Calculated properties

TaTi₃Si₄ (Pmmm, no. 47)
functional: PET-MAD-S 1.6 (machine-learned potential)
formation energy: -0.45 eV per atom

ordered LiTa₀.₅Nb₀.₅O₃ (P4/m, no. 83)
functional: PBE
formation energy: -2.69 eV per atom

CsCl-type CaHg
functional: r2SCAN
formation energy: -0.59 eV per atom
measured: formation enthalpy = -114 kJ/mol, or -0.589 eV/atom (298 K, Knudsen effusion mass spectrometry)

TiGe (P-3m1)
functional: PET-MAD-S 1.6 (machine-learned potential)
formation energy: 0.10 eV per atom

Al8P3As5 (Pm)
functional: PET-OMat-S (machine-learned potential)
formation energy: -0.53 eV per atom

scandium orthotantalate (Cmc2₁, no. 36)
functional: PBEsol
formation energy: -3.15 eV per atom

Bi2FeScO6 (R3)
functional: PBE
formation energy: -1.77 eV per atom

TaW₂MoSe₈ (Pmm2, no. 25)
functional: r2SCAN+rVV10
remark: doubtful: it includes the strain energy of another functional's geometry
formation energy: -0.70 eV per atom

Ga₃PAs₂ (Imm2, no. 44)
functional: TPSS
formation energy: -0.36 eV per atom

ordered CaZr₀.₅Hf₀.₅O₃ (I4/m, no. 87)
functional: SevenNet-l3i5 (machine-learned potential)
formation energy: -3.26 eV per atom

ordered In₀.₆₂₅Ga₀.₃₇₅Se (P3m1, no. 156)
functional: r2SCAN
remark: doubtful: it includes the strain energy of another functional's geometry
formation energy: -0.66 eV per atom

tungsten digermanide (I4/mmm, no. 139)
functional: MS2
formation energy: -0.04 eV per atom

In3Al3NSb5 (Pm)
functional: PBEsol
formation energy: -0.02 eV per atom

ordered VSi₀.₅Ge₀.₅ (Pmmm, no. 47)
functional: r2SCAN
remark: doubtful: it includes the strain energy of another functional's geometry
formation energy: -0.18 eV per atom

CuBiF₄ (R3̄m, no. 166)
functional: TPSS
formation energy: -1.76 eV per atom

ThCu₂Si₂ (P4/nmm, no. 129)
functional: r2SCAN+SOC
formation energy: -0.56 eV per atom

NbMoN2 (P-3m1)
functional: revTPSS
remark: doubtful: it includes the strain energy of another functional's geometry
formation energy: -0.78 eV per atom

Ta₂Nb₄AsP₅ (Imm2, no. 44)
functional: PET-MAD-S 1.6+D3(BJ) (machine-learned potential)
formation energy: -1.06 eV per atom

YNbCoAu (Amm2, no. 38)
functional: AM05
remark: doubtful: it includes the strain energy of another functional's geometry
formation energy: -0.14 eV per atom

Ti₆IrCu (Pm3̄, no. 200)
functional: WC
remark: doubtful: it includes the strain energy of another functional's geometry
formation energy: -0.33 eV per atom

VCr₃C₄ (Pmmm, no. 47)
functional: PBE
formation energy: -0.05 eV per atom

ordered CaSn₀.₅Ge₀.₅F₄ (P4mm, no. 99)
functional: vdW-DF
remark: doubtful: it includes the strain energy of another functional's geometry
formation energy: -3.12 eV per atom

SrRh₃Co₃As₄ (P6̄m2, no. 187)
functional: PBE
formation energy: -0.43 eV per atom

Ba₃SnNb₂O₉ (P4/mmm, no. 123)
functional: r2SCAN+rVV10
remark: doubtful: it includes the strain energy of another functional's geometry
formation energy: -2.96 eV per atom